At the MACE-MPA-0 (machine-learned potential) level, MnIr<sub>3</sub>Pd [Imm2] (remark: not the ground state) shows a lowest q = 0 optical phonon frequency ν<sub>opt</sub> (minus sign if imaginary) of 80.08 cm⁻¹.

At the GFN1-xTB (tight binding) level, GaAl2P3 [P3m1] (+1.6% uniaxial strain along [0001]) shows a lowest q = 0 optical phonon frequency ν<sub>opt</sub> (minus sign if imaginary) of 74.78 cm⁻¹.